tungsten zirconium molybdenum selenide WZr2MoSe8 (Pmm2) / rev-vdW-DF2 / energy of formation: -0.82 eV per atom
C4Si (R-3m), neutral C vacancy (site 4 of 4), carbon-rich, 70 atoms/cell / PET-OMat-S (machine-learned potential) / defect formation energy: 4.16 eV
Zn2SSe(11-20) surface (R3m), slab thickness = 5.8 Å / DFT (PBEsol) / mean distance to the nearest neighbour: 2.303 Å / distance between the film's outermost nuclei: 4.322 Å / shortest distance between two atoms: 2.248 Å
In4SeS3 (Pm), I substituting for S (site 1 of 3), 1 in 12 / PBE+D4 (remark: doubtful: the k-points may have missed a band edge, or a crossing of bands) / computed widest gap near the Fermi level: 0.428 eV / computed gap between filled and empty levels: 0.000 eV
platinum disulphide, free-standing 2D crystal / DFT (PBEsol) / ionization potential: 6.36 eV
Cr2O2BrCl, free-standing 2D crystal / HSEsol / electron affinity: 4.10 eV
cadmium monoantimonide(001) surface (Pbca), slab thickness = 17.1 Å / r2SCAN meta-GGA / ionization potential: 4.60 eV
beta-GaSe (P63/mmc), sheet, 4 layers / PBE+D3 / electron affinity: 4.12 eV [measured: GaSe (phase not stated): electron affinity = 3.35 eV]
GaAl4P2Sb3 (R3m) / DFT (PBEsol) / computed smallest direct gap: 0.249 eV
ScSbSeTe2 (R3m), neutral Te vacancy (next to 3 Sc), biaxially strained by -1% in the (0001) plane (ordered-cell indices), supercell of 35 atoms, chemical potentials of the pure elements / DFT (PBEsol) / defect formation energy: 2.63 eV
wurtzite SiGe (P63mc), (10-10) surface, 6.8 Å film, hydrogen-capped / DFT (PBEsol) / ionization potential: 4.53 eV
Pt2Mo-type VNi2 (Immm) / optB86b-vdW / computed band gap: 0.00 eV